Compound	Symmetry	Case	Method	Remark	Result	observed
trigonal Ga₄PAs₃	#156	4.5 GPa	GFN1-xTB (tight binding)	-	V/N 22.1 Å^3/atom	-
Cu3Au-type Ni₃Pt	-	-	DFT-PBE	-	DOS within ~0.2 eV of EF 1.608 states/eV per atom; spin polarisation in the vicinity of the Fermi level -63.43 %; largest single-site spin moment (m_max) 0.679 Bohr magnetons	-
rhombohedral CdCO₃ (cadmium carbonate)	#167	in the unit cell of MnCO₃	DFT-r2SCAN	-	mean nearest-neighbour (NN) spacing 1.459 Å; Cd-site bond length averaged over the 6 nearest neighbours 2.192 Å	-
tetragonal HfTiO₄ (hafnium titanate)	#119	-	DFT (LDA)	-	V/N 12.3 Å^3/atom	-
cubic strontium titanate	#221	+1.2% [110] uniaxial strain	GW (G₀W₀@LDA)	-	theoretical lowest direct bandgap 3.685 eV	unstrained SrTiO3 (cubic perovskite, Pm-3m): smallest direct gap = 3.75 eV
hexagonal HgSiN₂	#187	-	vdW-DF	-	formation energy from the elements 0.92 eV atom⁻¹	-
orthorhombic Sn₂CaSrO₆	#44	-	DFT (LDA)	-	formation energy from the elements -2.64 eV atom⁻¹	-
tetragonal ZnAuNiPd	#93	-	SCAN	-	DOS within ~0.4 eV of EF 0.626 states/eV per atom	-
orthorhombic Li₂SiO₃ (lithium metasilicate)	#36	-	DFT-PBE	-	bulk elastic modulus 74 GPa	-
tetragonal Ba₂SbI	#123	-	PET-MAD-S 1.6 (machine-learned potential)	without LO-TO splitting	top zone-centre optical mode 116 cm-1	-
cubic WS₃ (tungsten trisulfide)	#221	-	DFT-PBEsol	-	DOS within ~0.2 eV of EF 0.622 states/eV per atom; Fermi-surface average of vF 5.416 10⁵ m/s	-
rhombohedral In₇PAs₆	#146	+1.5% biaxial strain parallel to (112̄0)	GFN1-xTB (tight binding)	-	energy relative to the unstrained structure 2.677 meV/atom; average in-plane stress (tensile positive) 1.078 GPa	-
As₄P₃Br₃	-	sheet, uniaxially strained by +1.2% along a shortest lattice vector	HSE06@PBE	-	theoretical bandgap 1.44 eV	-
monoclinic AlInN₂	#8	-2.25% [010] uniaxial strain	PET-OMat-S (machine-learned potential)	-	energy relative to the unstrained structure 4.684 meV/atom; stress along the uniaxial loading direction (positive for tension) -5.126 GPa	-
trigonal AuSb₂GaTe₅	#164	sheared by +3% between the [0001] and [11̄00] axes	rVV10	-	DOS within ~0.4 eV of EF 0.477 states/eV per atom; energy relative to the unstrained structure 1.311 meV/atom; shear stress component 0.470 GPa	-
orthorhombic Cu₃Ni₂LiF₁₂	#65	-	PBE+U	-	formation energy from the elements -2.13 eV atom⁻¹	-